{"compound": "Mo(110)-(2×1)-O (θ = 1/2, 3-fold hollow sites)", "system": "surface Mo atom (bonded to 2 O and 10 Mo, and to O of the adsorbate; 1.1 Å below the adsorbate-free surface's top heavy atom) beside intact adsorbed Hf(OMe)4, coverage 0.89 per nm²", "method": "r2SCAN ΔSCF on r2SCAN+rVV10 geometries", "remark": "its lab check passed, but had no case like this", "binding energy of the Mo 3d5/2 photoemission line (zero at the Fermi level, calibrated using one measured line) [eV]": 228.31, "molybdenum 3d5/2 core-electron binding energy shift (ΔCEBE) from the same level in the substrate [eV]": 0.42, "initial-state component of the Mo 3d5/2 binding energy shift with respect to the substrate line [eV]": 0.45, "final-state term of ΔEB(Mo 3d5/2) relative to the substrate peak [eV]": -0.03}
{"compound": "CH₂CHCHCHO(ads) on Ir(211)", "method": "RPBE//rev-vdW-DF2", "remark": "the same calculation in rev-vdW-DF2 missed its lab check", "formation energy referenced to gas-phase CH₄, H₂O and H₂ [eV]": 3.73}
{"compound": "bismuth-doped InP (F-43m) with a dopant concentration of 6.1×10²⁰ atoms/cm³ (3.12% of the phosphorus replaced)", "system": "periodic array of neutral dopants, at the undoped r2SCAN+rVV10 lattice, no spin-orbit coupling", "method": "LAK on r2SCAN geometries", "remark": "not checked against measurements", "Ev(doped) − Ev(undoped) for the lowest sublevel of the split edge [eV]": -0.487, "spectral weight in the lowest-energy level arising from valence band edge splitting [%]": 16, "doping shift ΔEv of the second-lowest-energy component of the split VB edge [eV]": 0.150, "spectral weight of the second-lowest sublevel of the split valence band edge [%]": 83}
{"compound": "the gas-phase insertion MoO2I2 + SiCl2 → MoO2(SiCl2I)I", "method": "ωB97M-V//ωB97X-D3(BJ)", "Eckart tunneling coefficient of the highest-lying transition state at 100 °C": 1, "Eckart tunneling coefficient of the highest-lying transition state at 200 °C": 1, "Eckart tunneling coefficient of the highest-lying transition state at 300 °C": 1, "Eckart tunneling coefficient of the highest-lying transition state at 400 °C": 1}
{"compound": "AlN(10-10), with one NH2 on each top Al and one H on each top N", "system": "band of the torsion of NH2 bonded to Al (mixed with the rock of NH2 bonded to Al; wag of NH2 bonded to Al; one mode per cell), 0.9 nm² cell", "method": "r2SCAN+rVV10", "ω_harm [cm-1]": 616, "harmonic wavenumber with deuterium substituted for hydrogen [cm-1]": 465}
{"compound": "Mo(CO)₆ adsorbed on H-terminated Si(111), with one H on each top Si atom", "system": "coverage 0.87 per nm², intact", "method": "HSE06-D3//r2SCAN+rVV10", "remark": "not checked against measurements", "E_slab+ads − E_slab − E_ads,free [eV]": -0.42}
{"compound": "bilayer of WSSe (S-W-Se from the bottom) in AbA CaC stacking", "system": "sites lettered from the bottom, anions in capitals", "method": "HSE06 on r2SCAN+rVV10 geometries", "remark": "not checked against measurements", "Ev(Γ) vs. top-surface vacuum level [eV]": -4.651, "layer-projected weight of the valence band maximum (VBM) on layer 1 from the bottom [%]": 85, "layer-projected weight of the valence band maximum (VBM) on layer 2 from the bottom [%]": 15, "vacuum-aligned CBM at K (top-side vacuum reference) [eV]": -3.260, "wavefunction weight on layer 1 from the bottom at the conduction band edge Ec [%]": 0.00, "wavefunction weight on layer 2 from the bottom at the conduction band edge Ec [%]": 100}
{"compound": "amorphous In-Ga-O with In:Ga = 1:5", "system": "O vacancy (charge +1; the missing O was bonded to 1 In and 2 Ga; nearest metals Ga at 1.7 Å, In at 1.9 Å, Ga at 2.3 Å, Ga at 3.2 Å and Ga at 3.4 Å)", "method": "HSE06", "remark": "not checked against measurements; a learned potential made the glass", "energy relative to the average of the two neighboring charge states (positive if this form is never stable) [eV]": 0.71}